DFT results

ScZrZn4 (space group Immm) by DFT-r2SCAN -> quadrupole coupling size (Zr) 24.3 MHz, highest NQR line (Zr) 7.22 MHz, field gradient Vzz (Zn) 6.49 ×10²¹ V/m², field gradient's asymmetry (Zn) 0.00, quadrupole coupling size (Zn) 19.2 MHz, highest NQR line (Zn) 5.75 MHz
C13H15ClN4O3 (space group P1) by r2SCAN+rVV10 -> electron density of states mass 8.2 m_e, effective density of conduction states at 300 K 5.9e+20 per cm³, distance to the next conduction band 0.16 eV, hole mass 37 m_e, hole density of states mass 12 m_e, effective density of valence states at 300 K 1e+21 per cm³
AgAuGa (space group P-6m2) by DFT-r2SCAN -> formation energy -0.10 eV per atom
CrCo2Ru (space group P4/mmm) by DFT-r2SCAN -> volume 12.2 Å³ per atom
Ti6C2O (space group P42/mnm) by DFT-r2SCAN -> resistivity times mean free path along worst axis 19.8 ×10⁻¹⁶ Ω m²
Ba3PaTi2O9 (space group P-3m1) by DFT-HSE06 -> computed band gap 0.34 eV
Na4Ag3PbF12 (space group Im-3) by DFT-r2SCAN -> net magnetic moment 0.15 μB per atom
Ba2GaSbO6 (space group Fm-3m) by r2SCAN shifted to the HSE06 gap -> refractive index at long wavelengths 2.04, electronic permittivity 4.17, refractive index at 589 nm 2.12, onset of direct absorption at 1 per μm 2.55 eV, computed onset above band gap 0.41 eV, onset of direct absorption at 10 per μm 5.43 eV